DFT results

We ran r2SCAN+rVV10 on In2Sc3Se6 in C2/m and found that its unscreened free-electron (Drude) plasma energy is 2.24 eV, its lowest principal unscreened plasma frequency is 1.72 eV, its lowest plasmon frequency is 10.19 eV, its opaque-surface solar absorptance α_sol is 68 %, its visible light transmission (VLT) through a 10 nm film is 50 % and its hyperbolic bandwidth is 0.00 eV. We ran r²SCAN on Co2Sn3Ti3 in P-62m and found that its absorption cross section per particle volume (C_abs/V) for a small sphere immersed in water, 400 to 700 nm is 11 μm²/μm³ and its absorption cross section per particle volume (C_abs/V) for a small sphere immersed in water, 700 to 1350 nm is 4.6 μm²/μm³. We ran r2SCAN+U on CrNa2NpO6 in P21/c and found that its average QTAIM atomic volume of Na is 8.0 Å³, its average QTAIM atomic volume of Cr is 7.6 Å³, its average QTAIM atomic volume of Np is 13.1 Å³ and its average QTAIM atomic volume of O is 13.5 Å³. When C3In2Ti5 in R-3m is calculated with r²SCAN, the formation enthalpy is -0.85 eV per atom. When AuIrRhZn3Zr3 in P-6 is calculated with r²SCAN, the N_4d(E_F) of Zr in states/(eV·Zr atom) is 0.88, the N_4d(E_F) of Rh in states/(eV·Rh atom) is 0.33, the N_5d(E_F) of Ir in states/(eV·Ir atom) is 0.37, the N_5d(E_F) of Au in states/(eV·Au atom) is 0.053 and the N_3d(E_F) of Zn in states/(eV·Zn atom) is 0.009. When AsCrO6Sr in P312 is calculated with r2SCAN+U, the m_h (∥ ab) is 2.0 m0 and the c-axis hole mass m_h,c is 2.8 m0. We ran r2SCAN+rVV10 on the 121Sb Mössbauer spectrum of Sr2PdSb2 in C2/m and found that its site-averaged isomer shift δ_IS (rel. to InSb) is 0.93 mm/s. We ran r2SCAN+U on FeK2O6Pt2 in C2/m and found that its m_e* (DOS) is 3.4 m0, its effective density of states in the conduction band at 300 K is 1.6e+20 per cm³, its splitting between the lowest CB and the next like-spin CB is 0.06 eV, its hole DOS mass m_dh is 23 m0, its N_v at 300 K is 2.7e+21 per cm³ and its splitting between the top valence band and the next same-spin band is 0.79 eV.